r2SCAN meta-GGA run on Cr₃W₂B₄ (No. 14) finished: B–B nearest-neighbor distance = 1.83 Å, dNN(Cr–B) = 2.12 Å, dNN(W–B) = 2.29 Å
r2SCAN meta-GGA run on Ti3Pd2Al3 (Pmmm) finished: dNN(Pd–Al) = 2.70 Å, Ti–Ti nearest-neighbor distance = 2.74 Å, dNN(Ti–Al) = 2.75 Å
r2SCAN meta-GGA run on Hg₂MgY (No. 225) finished: dNN(Mg–Hg) = 3.09 Å, dNN(Y–Hg) = 3.09 Å
r2SCAN meta-GGA run on Ga₃Ni₂₀B₆ (No. 225) finished: dNN(Ni–B) = 2.05 Å, dNN(Ni–Ga) = 2.38 Å
r²SCAN+rVV10 run on LaAgK₂Cl₆ (No. 14) finished: dNN(Ag–Cl) = 2.71 Å, dNN(La–Cl) = 2.77 Å, dNN(K–Cl) = 3.10 Å
r2SCAN meta-GGA run on ZrSnB₂O₆ (No. 148) finished: dNN(B–O) = 1.38 Å, dNN(Zr–O) = 2.10 Å, dNN(Sn–O) = 2.55 Å
r2SCAN meta-GGA run on Fr₂S₂O₇ (No. 2) finished: dNN(S–O) = 1.44 Å, dNN(Fr–O) = 3.16 Å
r²SCAN+rVV10 run on Cu₂Ag₂Cl₅ (No. 11) finished: dNN(Cu–Cl) = 2.17 Å, dNN(Ag–Cl) = 2.63 Å
r2SCAN meta-GGA run on Pt₂Pd₂RhFe (No. 26) finished: dNN(Fe–Pt) = 2.65 Å, dNN(Rh–Pt) = 2.69 Å, dNN(Pd–Pt) = 2.70 Å, Pd–Pd nearest-neighbor distance = 2.73 Å
r²SCAN+rVV10 run on C₁₂H₈ClN₃OS (No. 2) finished: dNN(H–N) = 1.03 Å, dNN(C–H) = 1.08 Å, dNN(C–N) = 1.31 Å, C–C nearest-neighbor distance = 1.36 Å, dNN(C–O) = 1.36 Å, dNN(C–S) = 1.67 Å
r²SCAN+rVV10 run on HgTcF6 (C2/m) finished: dNN(Tc–F) = 1.93 Å, dNN(Hg–F) = 2.23 Å
r2SCAN meta-GGA run on PtRhV₂ (No. 123) finished: dNN(V–Pt) = 2.68 Å, dNN(V–Rh) = 2.68 Å
r²SCAN+U run on Mn2Ti3V(PO4)6 (P1) finished: dNN(P–O) = 1.50 Å, dNN(Ti–O) = 1.86 Å, dNN(V–O) = 1.94 Å, dNN(Mn–O) = 2.20 Å
r²SCAN+rVV10 run on ErNa₂SbTe₄ (No. 10) finished: dNN(Er–Te) = 3.06 Å, dNN(Sb–Te) = 3.07 Å, dNN(Na–Te) = 3.21 Å
r2SCAN meta-GGA run on GaRh₂Sc₃ (No. 123) finished: dNN(Sc–Rh) = 2.77 Å, dNN(Sc–Ga) = 2.88 Å
r²SCAN+rVV10 run on CIF₃ (No. 64) finished: dNN(C–F) = 1.33 Å, dNN(C–I) = 2.17 Å